Computed values

compound & space group & system & functional & remark & result \\
\hline
Sb$_{3}$Te$_{2}$Se$_{2}$ & C2/m, no. 12 & (201)-oriented surface & r2SCAN+rVV10 & - & surface formation energy 0.29 J/m^2 \\
Rb$_{2}$As$_{3}$ & Fmmm, no. 69 & - & r2SCAN+rVV10 & - & elongation of the equilibrium crystal habit 1.215; Wulff shape flatness 1.12; mean surface energy of the equilibrium morphology 0.24 J/m^2; E$_{form}$ (5 nm NP) -0.468 eV atom⁻¹; Wadell sphericity of the Wulff polyhedron 0.86 \\
D022 TaGa$_{3}$ & - & (101)-oriented surface & r2SCAN meta-GGA & - & vacuum work function 4.35 eV \\
K$_{2}$NpO$_{4}$ & I4/mmm, no. 139 & (001)-oriented surface & the study of adsorption in HSE06+D4 (starting from r2SCAN's structures) & - & ΔE$_{ads}$ of H (HSE06-D4) -0.17 eV \\
SbAsTeSe$_{2}$ & R3m, no. 160 & - & the study of doping limits (r2SCAN+rVV10, against HSE06's band edges) & - & upper limit of the Fermi level under n-type doping, measured down from the CBM 0.27 eV; E$_{F}$ − E$_{V}$ at the p-type doping limit -0.25 eV; higher of the two doping limits, each measured into the gap from its band edge 0.27 eV \\
Ho$_{3}$Ru$_{2}$Ge$_{3}$ & Cmcm, no. 63 & - & r2SCAN meta-GGA & 4f moments left out & magnetization M 0.00 μB per atom \\
Cr$_{3}$RhN & Pm$\bar{3}$m, no. 221 & - & r2SCAN meta-GGA & - & magnetization M 0.00 μB per atom \\
Ba3CdNb2O9 & P-3m1 & - & r2SCAN meta-GGA & - & magnetization M 0.00 μB per atom \\
AgInSeS & I2$_{1}$2$_{1}$2$_{1}$, no. 24 & - & HSE06 hybrid DFT & - & theoretical minimum direct band gap 1.22 eV; theoretical energy gap including spin-orbit interaction 1.20 eV \\
ordered Mg$_{0.8}$Cd$_{0.2}$Se & Cmc2$_{1}$, no. 36 & (130)-oriented surface & r2SCAN+rVV10 & - & surface formation energy 0.57 J/m^2 \\
BaZn$_{2}$O$_{3}$ & Immm, no. 71 & - & r2SCAN+U ΔSCF, scaled to measurement & - & predicted lowest Ce³⁺ 4f → 5d excitation energy 2.93 eV \\
ZnScGaO$_{4}$ & R3m, no. 160 & - & DD-r2SCANH with spin-orbit coupling & - & excess of the smallest direct bandgap over the fundamental bandgap at the DD-r2SCANH level 0.00 eV \\